Computed values

With r²SCAN, we obtain for interstitial O in a-InGaZnO4 at a reduced density of 4.75 g/cm³ (where the defect of charge 0 is a peroxide species, first O coordinated to Ga at 1.90 and 1.95 Å, second to Zn at 2.07 Å and In at 2.33 Å) (remark: a learned potential made the glass; not checked against measurements, and a related check on crystals missed; a single hole may be bound too weakly; one site in one model) a U_eff of -0.10 eV.
Calculations on an O vacancy near the interface of SiO2 on 4H-SiC(11-20) (0.6 Å into the amorphous SiO2 from interface 1, at a site bonded to 2 Si) with TASK (remark: one site in one model; the same calculation in HSE06 missed its lab check) yield an effective correlation energy U_eff at charge state +1 of 0.26 eV.